Calculated properties

Task: estimate the TASK result for oxygen interstitial close to the amorphous La2O3/amorphous SiO2 interface (5.3 Å from interface 1 in a-La2O3, coordinated by 3 La and 1 O in the +2 charge state and by 4 La in the -2 charge state) (remark: one site in one model; a metastable level in HSE06; includes a wider rearrangement of the stack; the defect moves or rebonds away from this site; the same calculation in HSE06 missed its lab check).
Answer: Fermi level above the amorphous La2O3 VBM at which charge states -1 and -2 have equal formation energy 0.31 eV

Q: What does r2SCAN give for O vacancy near the amorphous La2O3/amorphous HfO2 interface (a-HfO2 side, 2.2 Å from interface 2, site with 4 Hf nearest neighbors) (remark: one site in one model; a metastable level in HSE06; the same calculation in HSE06 missed its lab check)?
A: The Fermi level above the amorphous La2O3 VBM at which charge states +1 and 0 have equal formation energy is 2.58 eV.